Calculated properties

HSE gives AgTaO3 [C2/c] a formation energy from the elements of -2.12 eV atom⁻¹.
r2SCAN+DMFT at 600 K with a fixed double counting predicts that Heusler Co<sub>2</sub>FeGe [Fm-3m, No. 225] (double counting: fixed, kelvin: 600) has a magnetic-ion character at the poorer band edge in DMFT, set to 0 if gapless or if a wide band determines the gap of 0.00 %.
r²SCAN gives the (1 0 1) surface plane of intermetallic YNiSn [Pnma, No. 62] (remark: on (101), with the saddle 0.48 eV below the gas) an activation barrier E<sub>a</sub> for dissociative adsorption of NH<sub>3</sub>(g) calculated with the r2SCAN functional of 0.00 eV.
HSE predicts that the magnesium zinc sulfide MgZn<sub>2</sub>S<sub>3</sub> [Cmc2<sub>1</sub>, No. 36] has a formation energy from the elements of -1.17 eV atom⁻¹.
r2SCAN+U predicts that the (01-12) surface of BaMgNi3O8 [R-3m] (no spin) has a surface energy of 1.07 J m-2.
r²SCAN gives intermetallic ZrIr<sub>2</sub>Pd<sub>2</sub> [Cmmm, No. 65] a net spin moment of 0.00 μB/atom.
r²SCAN gives a neutral Mg-site vacancy in Mg<sub>5</sub>Tl<sub>2</sub>In<sub>12</sub>Si<sub>5</sub>As<sub>4</sub>P<sub>20</sub> [I-42m, No. 121] a vacancy-induced Δμ<sub>tot</sub> of 1.36 μ_B.
r²SCAN predicts that intermetallic MoTc<sub>2</sub>Al [Fm-3m, No. 225] has a theoretical energy gap of 0.00 eV.
HSE predicts that MnGaO3 [P-1] has a theoretical minimum direct energy gap of 3.68 eV and a ρ of 5.23 g/cm3.
r²SCAN predicts that intermetallic Ni<sub>8</sub>GaAl [P4/mmm, No. 123] has a net spin moment of 0.35 μB/atom.
r²SCAN gives the (001) surface of Ta2CoAu [P4/nmm] a surface energy of 1.12 J m-2.
r²SCAN predicts that the (2 2 1) surface plane of cuprite-type silver oxide has a surface energy of 0.66 J m-2.